Compound, Symmetry, System, Functional, Remark, Result
W4S3Se5, P3m1, -1.2% biaxial strain in the (0001) plane, rVV10, -, frequency of the lowest Γ-point optical mode (negative values denote imaginary frequencies) 15.20 1/cm
NbNi4 intermetallic, I4/m, -, HSE, -, frequency of the lowest Γ-point optical mode (negative values denote imaginary frequencies) 176.3 1/cm
Na2TlPSe4, I-42m, -, GGA-PBEsol, doubtful, frequency of the lowest Γ-point optical mode (negative values denote imaginary frequencies) 23.67 1/cm
Sr2Ru2NiIrAs4, C222, -1.2% biaxial strain in the (010) plane, PET-OMat-S (machine-learned potential), -, frequency of the lowest Γ-point optical mode (negative values denote imaginary frequencies) 11.19 1/cm
MgCdHgS3 (magnesium cadmium mercury sulfide), Imm2, -, r²SCAN, -, frequency of the lowest Γ-point optical mode (negative values denote imaginary frequencies) 32.32 1/cm; direction-averaged lattice contribution to the thermal conductivity at 300 K 2.295 W m⁻¹ K⁻¹; average lattice thermal conductivity of the isotopically pure crystal at 300 K 2.344 W m⁻¹ K⁻¹
barium hexafluoroplumbate, R-3m, -, r²SCAN, -, frequency of the lowest Γ-point optical mode (negative values denote imaginary frequencies) -63.72 1/cm
lithium peroxide, P42/mnm, -1% biaxial strain in the (001) plane, GGA-PBEsol, -, frequency of the lowest Γ-point optical mode (negative values denote imaginary frequencies) 90.29 1/cm
CaBr3 (calcium bromide), P-1, -, r²SCAN, -, frequency of the lowest Γ-point optical mode (negative values denote imaginary frequencies) 39.04 1/cm; mean high-frequency relative permittivity 3.855; orientationally averaged refractive index in the long-wavelength limit 1.963
ZnHgSeTe, P3m1, +1.5% biaxial strain in the (001) plane, PET-OMAD-S (machine-learned potential), -, frequency of the lowest Γ-point optical mode (negative values denote imaginary frequencies) 20.59 1/cm
KRbMg2As2 (potassium rubidium magnesium arsenide), P4mm, -, GGA-PBEsol, -, frequency of the lowest Γ-point optical mode (negative values denote imaginary frequencies) 78.30 1/cm
NbPt2 intermetallic, Immm, -, HSE, -, frequency of the lowest Γ-point optical mode (negative values denote imaginary frequencies) 107.9 1/cm
vanadium aluminum carbide MAX phase, -, -0.5% biaxial strain in the (11-20) plane, MACE-MPA-0 (machine-learned potential), -, frequency of the lowest Γ-point optical mode (negative values denote imaginary frequencies) 104.7 1/cm